{"compound": "rhombohedral Al9Ni4Pt2 intermetallic", "space_group": "R3", "method": "HSE12", "average DOS within approximately ±0.4 eV of the Fermi level [states/eV per atom]": 0.183, "mixing energy relative to Al3Ni2 and Al3Pt2 in the P-3m1 structure [meV atom⁻¹]": 11.72}
{"compound": "trigonal Au3In3BiSb2 (gold indium bismuth antimonide)", "space_group": "P3m1", "system": "Ga-for-Au substitution (GaAu) (next to 4 In and 4 Sb), on 1 of 12 sublattice sites", "method": "r²SCAN", "remark": "doubtful", "average DOS within approximately ±0.4 eV of the Fermi level [states/eV per atom]": 0.362}
{"compound": "Ag4Al3", "space_group": "I4/mmm", "system": "(101) surface, 8.5 Å film", "method": "r²SCAN", "electron work function [eV]": 4.14}
{"compound": "orthorhombic Cu2GeS2Te(100) surface", "space_group": "Imm2", "system": "thickness t = 3.9 Å", "method": "HSEsol", "calculated Eg^dir [eV]": 1.387}
{"compound": "trigonal Cd2MgSSe2", "space_group": "P3m1", "system": "Bi-for-Se substitution (BiSe) (next to 3 Cd and 3 Mg), on 1 of 18 sublattice sites", "method": "LDA", "remark": "doubtful: the moment doesn't fit the electron count, so bands are partly filled on this k-mesh", "calculated energy of the lowest unoccupied state relative to the highest occupied state [eV]": 0.000}
{"compound": "trigonal Sc6RuTe2 (scandium ruthenium telluride)", "space_group": "P31m", "system": "Y-for-Sc substitution (YSc) (11-fold site), on 1 of 18 sublattice sites", "method": "r²SCAN", "ΔE_sub [eV]": -0.25}
{"compound": "tetragonal ZrIrIn5 intermetallic", "space_group": "P4/mmm", "system": "Y-for-Zr substitution (YZr), on 1 of 4 sublattice sites", "method": "r2SCAN+SOC", "ΔE_sub [eV]": -1.17}
{"compound": "rhombohedral MgPbF6 (magnesium lead fluoride)", "space_group": "R-3", "method": "r2SCAN+rVV10", "calculated largest energy gap near the Fermi level [eV]": 4.941, "calculated energy of the lowest unoccupied state relative to the highest occupied state [eV]": 4.021}
{"compound": "tetragonal YMn2Ga4 intermetallic", "space_group": "I4/mmm", "system": "(101) surface plane, thickness t = 12.1 Å", "method": "r2SCAN+rVV10", "electron work function [eV]": 4.62}
{"compound": "tetragonal PdBaSiGe2(100) surface", "space_group": "I4mm", "system": "thickness t = 4.5 Å", "method": "r²SCAN", "γ_surf [J/m2]": 0.75}
{"compound": "orthorhombic GaIn4P3As2(100) surface", "space_group": "Imm2", "system": "thickness t = 8.3 Å", "method": "PET-OMAD-S (machine-learned potential)", "γ_surf [J/m2]": 0.61}
{"compound": "monoclinic YCuSe2 (yttrium copper selenide)", "space_group": "P21/c", "system": "neutral Li interstitial (Li_i), 32-atom supercell", "method": "r²SCAN", "calculated largest energy gap near the Fermi level [eV]": 1.093, "calculated energy of the lowest unoccupied state relative to the highest occupied state [eV]": 0.000}
{"compound": "orthorhombic AgInSnSe4 (silver indium tin selenide)", "space_group": "Imma", "method": "PET-OMAD-S (machine-learned potential)", "ΘD (elastic) [K]": 188.3}
{"compound": "orthorhombic BaBF5(100) surface", "space_group": "Pmn21", "system": "thickness t = 12.4 Å", "method": "PBEsol+D3", "conduction band minimum below the vacuum level [eV]": 0.85}
{"compound": "trigonal manganese ditelluride", "space_group": "P-3m1", "system": "isolated sheet, 3L", "method": "LDA", "average DOS within approximately ±0.2 eV of the Fermi level [states/eV per atom]": 0.690, "near-EF spin polarization [%]": -49.31, "highest spin moment of any atom [Bohr magnetons]": 2.470, "areal magnetocrystalline anisotropy energy density of the film (easy axis positive) [mJ/m²]": 3.919, "orbital part of the moment on the most strongly magnetic element [Bohr magnetons]": 0.071}
{"compound": "monoclinic Pt2AgB (platinum silver boride)", "space_group": "P21/m", "system": "(100) surface plane, thickness t = 11.2 Å", "method": "r2SCAN+SOC", "remark": "doubtful: it includes the strain energy of another functional's geometry", "γ_surf [J/m2]": 1.50}